- gallium aluminum phosphide GaAlP2 (No. 160), neutral aluminum-on-phosphorus antisite (Al_P) (next to 1 Al and 3 Ga), supercell of 28 atoms: DFT-PBE mean outward relaxation of the nearest neighbours around the defect 0.121 angstrom, maximum atomic displacement in the host lattice 0.187 angstrom
- alpha-vanadium(V) oxide (No. 59), neutral vanadium vacancy (Vac_V), supercell of 28 atoms: PBE+D3(BJ) mean outward relaxation of the nearest neighbours around the defect -0.012 angstrom, maximum atomic displacement in the host lattice 0.963 angstrom
- hafnium titanium niobium nitride Hf2Ti2NbN5 (No. 8), neutral titanium vacancy (V_Ti) (site 2 of 2), supercell of 30 atoms: DFT-PBEsol mean outward relaxation of the nearest neighbours around the defect 0.089 angstrom, maximum atomic displacement in the host lattice 0.127 angstrom
- GeSi5N8 (No. 6), neutral nitrogen vacancy (V_N) (site 1 of 8), supercell of 28 atoms: DFT-PBE mean outward relaxation of the nearest neighbours around the defect -0.081 angstrom, maximum atomic displacement in the host lattice 0.199 angstrom
- strontium gold oxide SrAu2O4 (No. 88), neutral strontium vacancy (V_Sr), supercell of 28 atoms: DFT-r2SCAN mean outward relaxation of the nearest neighbours around the defect 0.102 angstrom, maximum atomic displacement in the host lattice 0.115 angstrom
- rubidium fluoride (No. 194), neutral rubidium vacancy (V_Rb), supercell of 32 atoms: DFT-PBE mean outward relaxation of the nearest neighbours around the defect 0.226 angstrom, maximum atomic displacement in the host lattice 0.249 angstrom
- ZnIn6GeN8 (No. 156), neutral nitrogen vacancy (V_N) (site 4 of 4), supercell of 32 atoms: DFT-PBE (remark: doubtful: the result may have an error that comes from the set-up or the analysis) mean outward relaxation of the nearest neighbours around the defect 0.000 angstrom
- AuMnSn (F-43m), neutral Au vacancy, 24-atom cell: DFT-r2SCAN mean outward relaxation of the nearest neighbours around the defect -0.153 angstrom, maximum atomic displacement in the host lattice 0.169 angstrom
- Ge3Si3N8 (Pm), neutral N vacancy (site 6 of 8), 28-atom cell: DFT-PBEsol mean outward relaxation of the nearest neighbours around the defect -0.052 angstrom, maximum atomic displacement in the host lattice 0.193 angstrom
- Mo2S2SeTe (No. 156), neutral selenium-on-molybdenum antisite (Se_Mo) (next to 3 S and 3 Te), supercell of 24 atoms: rev-vdW-DF2 mean outward relaxation of the nearest neighbours around the defect 0.154 angstrom, maximum atomic displacement in the host lattice 0.224 angstrom
- platinum telluride PtTe (No. 166), neutral platinum vacancy (V_Pt), supercell of 28 atoms: rev-vdW-DF2 mean outward relaxation of the nearest neighbours around the defect -0.266 angstrom, maximum atomic displacement in the host lattice 0.369 angstrom
- yttrium niobate (No. 4), neutral oxygen vacancy (V_O) (site 1 of 4), supercell of 24 atoms: DFT-r2SCAN mean outward relaxation of the nearest neighbours around the defect 0.079 angstrom, maximum atomic displacement in the host lattice 0.287 angstrom
- hafnium titanate (No. 11), neutral titanium vacancy (V_Ti), supercell of 24 atoms: DFT-PBEsol mean outward relaxation of the nearest neighbours around the defect 0.199 angstrom, maximum atomic displacement in the host lattice 1.154 angstrom
- Bi4Se3Te3 (No. 6), neutral bismuth vacancy (V_Bi) (site 6 of 8), supercell of 40 atoms: PBE+D3(BJ) mean outward relaxation of the nearest neighbours around the defect -0.243 angstrom, maximum atomic displacement in the host lattice 1.829 angstrom
- copper silver aluminum selenide CuAgAl2Se4 (No. 82), neutral aluminum vacancy (V_Al) (site 1 of 2), supercell of 32 atoms: DFT-PBEsol mean outward relaxation of the nearest neighbours around the defect -0.181 angstrom, maximum atomic displacement in the host lattice 0.262 angstrom
- SnReS4 (P-6m2), neutral Sn vacancy, 24-atom cell: PBE+D3(BJ) mean outward relaxation of the nearest neighbours around the defect -0.059 angstrom, maximum atomic displacement in the host lattice 0.086 angstrom